Calculated properties

Calculations on Ni7InSb2 (I4/mmm, No. 139) with r2SCAN meta-GGA yield an unscreened Drude ħω_p of 4.20 eV, a smallest principal value of unscreened ħω_p of 3.87 eV, a lowest-energy plasmon of 16.37 eV, a localized surface plasmon resonance quality factor −ε1/ε2 at 633 nm of 0.68, an absorptance averaged over the solar spectrum in the opaque limit of 35 % and a luminous transmittance of a 10 nm thick film of 32 %.

With r2SCAN+U+rVV10, we obtain for V3OF11 (P-1) a total magnetic moment per atom of 0.0 μB/atom.

Calculations on Mo3SnN (Pm-3m, No. 221) with r2SCAN meta-GGA yield a Mo 4d projected DOS at the Fermi level (states/eV per Mo atom) of 0.82, a Sn 5s projected DOS at the Fermi level (states/eV per Sn atom) of 0.002, a Sn 5p projected DOS at the Fermi level (states/eV per Sn atom) of 0.045 and a N 2p projected DOS at the Fermi level (states/eV per N atom) of 0.027.

Calculations on CsLaCdBr6 (P-31c) with r2SCAN + spin-orbit coupling yield a spin splitting ΔEVB of 0.00 meV, a spin-splitting parameter α of the valence band of 0.00 eV Å, a SOC-induced conduction-band spin splitting of 0.00 meV and a conduction-band spin-splitting coefficient α of 0.00 eV Å.

Calculations on BiMnFeCmO6 (P21, No. 4) with r2SCAN+U yield a Mn atomic magnetic moment μ(Mn) of 2.77 Bohr magnetons, a Fe atomic magnetic moment μ(Fe) of 3.38 Bohr magnetons and a site-projected magnetic moment of curium of -6.38 Bohr magnetons.

With HSE06 hybrid DFT, we obtain for Na2Sc2USe6 (C2/m, No. 12) a calculated energy gap of 2.3 eV.

With r2SCAN meta-GGA, we obtain for YInO3 (yttrium indium oxide) (P63/mmc, No. 194) a bulk modulus B0 of 159 GPa.

Calculations on Ra(OH)Br (Pnma, No. 62) with r2SCAN shifted to the HSE06 gap yield a refractive index n along [100] at λ = 589 nm of 1.77, a refractive index n along [010] at λ = 589 nm of 1.80 and a refractive index along the c axis at 589 nm of 1.77.

With r2SCAN+rVV10, we obtain for SrAgPb2Cl8 (P2/m, No. 10) a heat of formation of -1.5 eV per atom.

With HSE06 hybrid DFT, we obtain for MgTi2O5 (magnesium dititanate) (C2/c, No. 15) a calculated energy gap of 4.3 eV. When MgTi2O5 (Cmcm) is measured, the band gap is 3.6 eV (298 K).

Calculations on AgAu4 (C2/m, No. 12) with r2SCAN meta-GGA yield a calculated energy gap of 0.0 eV.

With r2SCAN meta-GGA, we obtain for LiLu(CN2)2 (Pbcn, No. 60) a conduction-band effective mass of 1.40 m₀.

Calculations on LiCa2LaTe4 (P2/m, No. 10) with r2SCAN+rVV10 shifted to the HSE06 gap yield an index of refraction at 589 nm along a principal axis tilted 46° from a of 2.86, a refractive index n along [010] at λ = 589 nm of 2.88 and a n at 589 nm along the indicatrix axis 27° from the crystallographic c axis of 2.94.

With r2SCAN meta-GGA, we obtain for Y3AlN2 (P63/mmc, No. 194) an atomic volume of 18 Å³/atom.

With r2SCAN meta-GGA, we obtain for Sr5Mg4Ga (P4/mmm, No. 123) an atomic volume of 35 Å³/atom.

With r2SCAN meta-GGA, we obtain for half-Heusler NbIrSn a heat of formation of -0.7 eV per atom.